{"formula": "the reaction CH2C* → CHC* + H* on Ir(111) precovered with 3.9 I per nm²", "case": "1.03 nm² cell", "xc": "rev-vdW-DF2", "C–H distance in the transition state, breaking bond [angstrom]": 1.64, "imaginary frequency of the transition state (magnitude, rigid slab) [cm⁻¹]": 1007, "Q_ads^TS (Bader, net) [e]": -0.45, "ZPE correction to the forward barrier [eV]": -0.21}
{"formula": "C2H4* → CH2CH* + H* step on the Si-terminated RhSi(011) slab (MnP prototype, axes b < a < c)", "xc": "rev-vdW-DF2", "C–H distance in the transition state, breaking bond [angstrom]": 1.69, "imaginary frequency of the transition state (magnitude, rigid slab) [cm⁻¹]": 799, "Q_ads^TS (Bader, net) [e]": -1.24, "ZPE correction to the forward barrier [eV]": -0.16}
{"formula": "Ru(CH2CHCH2)2 + O → Ru(CH2CHCH2)(CH2CCH2) + OH reaction with all species adsorbed on Ru(0001)", "xc": "rev-vdW-DF2", "remark": "the barrier may be far too high, as the path may not begin at the reactant's lowest pose", "C–H distance in the transition state, breaking bond [angstrom]": 1.40, "H-O bond length in the transition state (forming bond) [angstrom]": 1.24, "imaginary frequency of the transition state (magnitude, rigid slab) [cm⁻¹]": 1489, "Q_ads^TS (Bader, net) [e]": -1.03, "ZPE correction to the forward barrier [eV]": -0.15}
{"formula": "reaction (Cp)* → cyclo[CCHCHCHCH]* + H* on Rh(111) precovered with 9.9 O per nm²", "case": "slab cell with a surface area of 1.01 nm²", "xc": "rev-vdW-DF2", "remark": "the layer rearranges into a higher form than its reference, and a lower one may exist; the search may have missed a lower arrangement of the layer", "C–H distance in the transition state, breaking bond [angstrom]": 1.81, "imaginary frequency of the transition state (magnitude, rigid slab) [cm⁻¹]": 554, "Q_ads^TS (Bader, net) [e]": 0.03, "ZPE correction to the forward barrier [eV]": -0.19}
{"formula": "reaction Ni(Cp)* → Ni(cyclo[CCHCHCHCH])* + H* on Ni/Si-terminated NiSi(010) (axes b < a < c)", "xc": "rev-vdW-DF2", "C–H distance in the transition state, breaking bond [angstrom]": 1.75, "imaginary frequency of the transition state (magnitude, rigid slab) [cm⁻¹]": 840, "Q_ads^TS (Bader, net) [e]": -1.02, "ZPE correction to the forward barrier [eV]": -0.16}
{"formula": "the reaction (CH3)2NNH2* → CH3N(CH2)NH2* + H* on Mo(110) precovered with 1.8 CH2CHCHCH2 per nm²", "case": "1.12 nm² cell", "xc": "rev-vdW-DF2", "C–H distance in the transition state, breaking bond [angstrom]": 1.42, "imaginary frequency of the transition state (magnitude, rigid slab) [cm⁻¹]": 1069, "Q_ads^TS (Bader, net) [e]": -0.35, "ZPE correction to the forward barrier [eV]": -0.16}
{"formula": "reaction Rh(acac)* → Rh(CH3C(O)CC(CH3)O)* + H* on Al/Rh-terminated RhAl(110)", "case": "acac: acetylacetonate", "xc": "rev-vdW-DF2", "C–H distance in the transition state, breaking bond [angstrom]": 1.61, "imaginary frequency of the transition state (magnitude, rigid slab) [cm⁻¹]": 824, "Q_ads^TS (Bader, net) [e]": -1.91, "ZPE correction to the forward barrier [eV]": -0.17}
{"formula": "surface dissociation step CH3C(CH3)NCCH* + * → CH3C(CH2)NCCH* + H* on Co/Si-terminated CoSi(100)", "xc": "rev-vdW-DF2", "C–H distance in the transition state, breaking bond [angstrom]": 1.69, "imaginary frequency of the transition state (magnitude, rigid slab) [cm⁻¹]": 558, "Q_ads^TS (Bader, net) [e]": -1.73, "ZPE correction to the forward barrier [eV]": -0.15}
{"formula": "surface dissociation step C2H2* + * → CHC* + H* on Al/Co-terminated CoAl(110)", "xc": "rev-vdW-DF2", "C–H distance in the transition state, breaking bond [angstrom]": 1.58, "imaginary frequency of the transition state (magnitude, rigid slab) [cm⁻¹]": 818, "Q_ads^TS (Bader, net) [e]": -1.00, "ZPE correction to the forward barrier [eV]": -0.17}
{"formula": "CH3NHC* → CH2NHC* + H* on Ni(111)", "xc": "rev-vdW-DF2", "C–H distance in the transition state, breaking bond [angstrom]": 1.62, "imaginary frequency of the transition state (magnitude, rigid slab) [cm⁻¹]": 870, "Q_ads^TS (Bader, net) [e]": -0.37, "ZPE correction to the forward barrier [eV]": -0.18}
{"formula": "CH3CHC + O → CH2CHC + OH reaction with all species adsorbed on Co(0001)", "xc": "rev-vdW-DF2", "C–H distance in the transition state, breaking bond [angstrom]": 1.44, "H-O bond length in the transition state (forming bond) [angstrom]": 1.19, "imaginary frequency of the transition state (magnitude, rigid slab) [cm⁻¹]": 1382, "Q_ads^TS (Bader, net) [e]": -1.19, "ZPE correction to the forward barrier [eV]": -0.15}
{"formula": "the reaction cod* → cyclo[CCH2CH2CHCHCH2CH2CH]* + H* on Si-terminated IrSi(011) (axes b < a < c)", "case": "cod: 1,5-cyclooctadiene", "xc": "rev-vdW-DF2", "C–H distance in the transition state, breaking bond [angstrom]": 1.94, "imaginary frequency of the transition state (magnitude, rigid slab) [cm⁻¹]": 391, "Q_ads^TS (Bader, net) [e]": -1.31, "ZPE correction to the forward barrier [eV]": -0.17}